DFT results

formula; symmetry; case; theory; result; experiment
PtPd2Ag6; C2/m; -; r2SCAN meta-GGA; "lattice parameter a 8.981 Å; unit-cell edge length b 4.050 Å; cell length c 8.552 Å; β angle of the conventional unit cell 108.3 degrees"; -
cinnabar-type CdTe; -; nickel substitutional on cadmium (Ni_{Cd}), 1/12 substitution; r2SCAN meta-GGA; "lattice parameter a 4.527 Å; cell length c 10.38 Å; mean distance between the dopant and its 4 nearest neighbours 2.655 Å; volumetric strain based on volume per atom -2.591 %"; -
In₃Al₃N₅P; Cm; -; r2SCAN meta-GGA; "lattice parameter a 12.85 Å; unit-cell edge length b 3.408 Å; cell length c 8.214 Å"; -
Ag4Al5; C2/m; Mg substituting for Ag (next to 5 Ag and 7 Al), 1 in 12; r2SCAN meta-GGA; "lattice parameter a 9.121 Å; unit-cell edge length b 2.953 Å; cell length c 11.90 Å; mean distance between the dopant and its 12 nearest neighbours 2.890 Å; volumetric strain based on volume per atom 0.602 %"; -
Cu3Au-type TiPt₃; -; tantalum substitutional on titanium (Ta_{Ti}), 1/8 substitution; r2SCAN meta-GGA; "lattice parameter a 3.928 Å; mean distance between the dopant and its 12 nearest neighbours 2.779 Å; volumetric strain based on volume per atom 0.526 %"; -
L12 MnPd₃; Pm3̄m; -; r2SCAN meta-GGA; lattice parameter a 3.903 Å; -
SnSi₃; P3m1; germanium substitutional on tin (Ge_{Sn}) (site 2 of 2), 1/8 substitution; r2SCAN meta-GGA; "lattice parameter a 4.009 Å; cell length c 13.31 Å; mean distance between the dopant and its 4 nearest neighbours 2.404 Å; volumetric strain based on volume per atom -1.568 %"; -
Hf3Zr3TiN7; I4mm; C substituting for N (site 5 of 7), 7.14% C; r2SCAN meta-GGA; "lattice parameter a 3.204 Å; cell length c 31.68 Å; mean distance between the dopant and its 6 nearest neighbours 2.269 Å; volumetric strain based on volume per atom 0.551 %"; -
L12 Fe₃Pt; Pm3̄m; -; r2SCAN meta-GGA; lattice parameter a 3.744 Å; a = 3.73 Å (L1_2 cubic)
SnSiGe₂; P4̄m2; gallium substitutional on silicon (Ga_{Si}) (site 2 of 2), 1/6 substitution; r2SCAN meta-GGA; "lattice parameter a 4.114 Å; cell length c 17.69 Å; mean distance between the dopant and its 4 nearest neighbours 2.469 Å; volumetric strain based on volume per atom 0.551 %"; -
Pb2CdSeTe2; C2/m; -; HSE06 hybrid DFT; "lattice parameter a 14.77 Å; unit-cell edge length b 4.425 Å; cell length c 12.63 Å; mass per unit volume 7.654 g/cm3; mean NN distance 2.971 Å; β angle of the conventional unit cell 115.1 degrees"; -
hexagonal BaTiO₃; P6₃/mmc; phosphorus substitutional on oxygen (P_{O}) (site 1 of 2), 1/18 substitution; r2SCAN meta-GGA; "lattice parameter a 5.769 Å; cell length c 14.31 Å; mean distance between the dopant and its 2 nearest neighbours 2.521 Å; volumetric strain based on volume per atom 4.155 %"; -
TaW; P-1; Mo substituting for Ta (site 3 of 4), 1 in 16; r2SCAN meta-GGA; "lattice parameter a 5.362 Å; unit-cell edge length b 5.571 Å; cell length c 9.507 Å; mean distance between the dopant and its 14 nearest neighbours 2.976 Å; volumetric strain based on volume per atom -0.452 %"; -
ilmenite-type ZnGeO3; R-3; Zr substituting for Zn, 1 in 8; r2SCAN meta-GGA; "lattice parameter a 5.044 Å; cell length c 14.08 Å; mean distance between the dopant and its 3 nearest neighbours 2.105 Å; volumetric strain based on volume per atom 4.338 %"; -
MgCd₂SeTe₂; Imm2; indium substitutional on cadmium (In_{Cd}) (next to 2 Se and 2 Te), 1/10 substitution; r2SCAN meta-GGA; "lattice parameter a 4.507 Å; unit-cell edge length b 4.586 Å; cell length c 18.93 Å; mean distance between the dopant and its 4 nearest neighbours 2.862 Å; volumetric strain based on volume per atom 1.048 %"; -
RbScTe2; R3m; Sb substituting for Te (site 2 of 2), 1 in 14; r2SCAN meta-GGA; "lattice parameter a 4.293 Å; cell length c 25.83 Å; mean distance between the dopant and its 3 nearest neighbours 2.933 Å; volumetric strain based on volume per atom -0.476 %"; -